First-principles data

At the r²SCAN+rVV10 level, a zero-bias MIM junction of FE Hf0.5Zr0.5O2(001) (Pca2_1) with Mo(110) on both sides (8 cation planes thick, ordered alloy, bcc Mo strained to fit the film, abrupt single-domain model, polarization counted from cubic fluorite, with 1/2 O removed and 1/2 N added for each outermost cation at its top interface, polarized toward the top interface, at the interface that the polarization points toward) (remark: not checked against measurements) shows an area-normalised count of contacts from film zirconium to electrode molybdenum of 15.1 per nm², a minimum Zr(film)–Mo(electrode) interatomic distance d_min of 2.72 angstrom, a mean separation of film Zr and electrode Mo atoms in contact across the interface of 3.18 angstrom, an area-normalised count of contacts from film hafnium to electrode molybdenum of 13.9 per nm², a minimum Hf(film)–Mo(electrode) interatomic distance d_min of 2.92 angstrom and a mean separation of film Hf and electrode Mo atoms in contact across the interface of 3.20 angstrom.

At the DFT-LDA level, w-GaN:Sc with Sc at 33.3% of cation sites ((0001)-oriented film at -1% biaxial strain, single Ga32Sc16N48 special quasirandom structure, monodomain) (remark: not checked against measurements) shows an e33 piezoelectric coefficient of 1.47 C m⁻², an e31 piezoelectric coefficient of -0.62 C m⁻², an e15 piezoelectric coefficient of -0.34 C m⁻² and an effective e31 of a clamped film of -1.38 C m⁻².

At the DLPNO-CCSD(T)/CBS//B3LYP-D4 plus ωB97M-V/SMD solvation level, the reaction in which H2O2 oxidizes the Si-Si bond of the silicon model cluster SiH2(OH)-SiH3 in water (3 additional explicit water molecules, 1 M etchant, stepwise oxidation) (remark: this method missed its lab check) shows a free energy of the product complex with respect to the isolated reactants at 25 °C of -524.5 kJ/mol.

According to HSE06 on r²SCAN+rVV10 geometries, (Al, Nb) co-doped monoclinic HfO2 (P21/c) with 6.25% Al and 6.25% Nb on the cation sites (-2% biaxial strain relative to the polar phase's (001) plane, lowest-energy orientation for this phase, one Hf28Al2Nb2O64 SQS cell) (remark: not checked against measurements) has a calculated bandgap (counting any defect levels) of 4.63 eV.

At the r²SCAN+rVV10 level, w-Al0.67Sc0.33N:La with La at 2.08% of cation sites (unstressed single-domain crystal, disorder represented by a single Al31Sc16LaN48 quasirandom cell) shows a clamped-ion term e33^(0) of -0.51 C m⁻², an internal-strain contribution to the piezoelectric constant e33 of 3.05 C m⁻² and an elastic constant C33 without internal-strain relaxation of 360 GPa.

At the HSE06 on r²SCAN geometries level, an O atom (bonded to 2 In and 1 Ga; 3.55 Å from the defect) at interstitial H (charge +1; as a hydroxyl; nearest metals Zn at 2.4 Å, In at 2.6 Å, In at 2.7 Å, In at 2.8 Å and In at 2.8 Å) in amorphous InGaZnO4 (cooled at 3 K/ps) (remark: such values missed their lab check; a learned potential made the glass) shows a ¹⁷O quadrupolar coupling constant C_Q of 6.05 MHz.

At the rev-vdW-DF2//r²SCAN+rVV10 level, the etch step *MoO + *O → MoO2(g) (the Mo is an adatom, and takes O from the terrace) on Mo(110) with 8.0 O/nm² on the terrace (lateral cell area of 1.12 nm²) (remark: not checked against measurements; the initial surface has a lower form) shows a ΔE_rxn before desorption of the products of 0.15 eV and a reaction energy to the adsorbed product in its lowest form found of -0.42 eV.

At the GGA-PBEsol level, Zn/Ta co-substituted AlN in the layered hexagonal phase, kept flat, with cation-site fractions of 33.3% and 16.7%, respectively (zero pressure, one Al24Zn16Ta8N48 SQS) (remark: not checked against measurements) shows an energy relative to the wurtzite-type (B4) structure of 102.9 meV per formula unit.

According to r²SCAN+rVV10, an unsupported (101) nanosheet comprising 8 cationic layers of orthorhombic Pca21-HfO2 (polar direction c, strained +1.5% along both in-plane directions, no surface passivation) (remark: not checked against measurements; includes the effect of the field from its faces' net charge; it may have no barrier to the lower form; only metastable) has an excess normal force per unit width per face along the 5.09 Å cell edge (positive in tension) of -3.99 N/m, a half the slab's total excess 2D stress perpendicular to the 5.09 Å lattice vector (tensile positive) of 0.13 N/m and an absolute excess shear stress per surface along the 5.09 Å lattice vector of 0.27 N/m.

According to LAK on r²SCAN geometries, a Zn atom (bonded to 4 O; 3.36 Å from the defect) at an O vacancy (charge 0; the missing O was bonded to 1 Ga and 3 Zn; nearest metals Zn at 1.5 Å, Ga at 1.6 Å, Zn at 2.2 Å, Zn at 2.6 Å and Zn at 2.8 Å) in a-In–Ga–Zn–O with cation ratio In:Ga:Zn = 1:1:4 (remark: such values missed their lab check; a learned potential made the glass; includes a lasting rearrangement of the glass) has a ⁶⁷Zn quadrupole coupling C_Q (eQV_zz/h) of -18.5 MHz.

According to r²SCAN+rVV10, one Ar atom in Ta2O5 with an amorphous structure (in the ring of 5 Ta and 5 O forming one cell's limiting constriction, whose centre lies 0.56 Å from the nearest atom of the undistorted network, shortest contact 2.55 Å for Ar···O) (remark: a learned potential made the glass; bonds of the glass change) has a hopping distance for the barrier crossing of 2.7 angstrom, a maximum displacement of any glass atom between the initial and final states of the hop of 1.0 angstrom, a migration energy Em for that individual jump from its shallower side, computed with coarser settings of 0.37 eV and a barrier height of that single hop above the lower of its two minima, at coarser numerical settings of 0.85 eV.

At the r²SCAN-D4//ωB97X-D3(BJ) level, the gas-phase dissociation Al(SiMe3)Cl2 → Al(SiMe3)Cl + Cl (remark: not checked against measurements) shows a 0 K bond dissociation energy of 4.94 eV.